First-principles data

[RPBE//rev-vdW-DF2] the reaction NiO(EtCp)* → Ni(EtCp)* + O* on Ni(111): activation barrier relative to the adsorbed reactant = 0.17 eV
[LDA] tetragonal (P42/nmc) HfO2 with Ca on 3.12% of the cation sites and compensating vacancies on 1.56% of the O sites, clamped to the polar phase's (111) plane at -3% biaxial strain, in its own lowest orientation, one quasi-random Hf31CaO63 cell (remark: not checked against measurements; the tetragonal cell is distorted, and is tetragonal only on average): ε∞ (mean) = 4.96
[RPBE//rev-vdW-DF2] CH-covered Si-terminated tetragonal WSi2(112), supercell area of 1.24 nm² (remark: not checked against measurements; the surface itself rearranges): adsorbate formation energy averaged over the layer, 4.8 nm⁻², with chemical potentials set by CH4(g) and H2(g) = 1.34 eV, adsorbate formation energy averaged over the layer, 6.4 nm⁻², with chemical potentials set by CH4(g) and H2(g) = 1.43 eV, adsorbate formation energy averaged over the layer, 8.0 nm⁻², with chemical potentials set by CH4(g) and H2(g) = 1.52 eV, adsorbate formation energy averaged over the layer, 8.8 nm⁻², with chemical potentials set by CH4(g) and H2(g) = 1.56 eV, adsorbate formation energy averaged over the layer, 11.3 nm⁻², with chemical potentials set by CH4(g) and H2(g) = 1.96 eV
[PBEsol ΔSCF on r2SCAN geometries] α-quartz O2Si, fluorine dopant on an oxygen site, charge -1, atom: Si with 3 O at 1.67 to 1.74 Å, 1 F at 1.72 Å and 1 Si at 2.41 Å, 1.2 Å from the defect (remark: such values missed their lab check; the frozen core may make Si's shifts 10 to 20% too large): ΔEB(Si 2p) relative to the perfect crystal = -1.84 eV